Calculated properties

Q: What does r2SCAN give for barium manganese fluoride (BaMnF4) [#36]?
A: The computed energy band gap is 3.32 eV.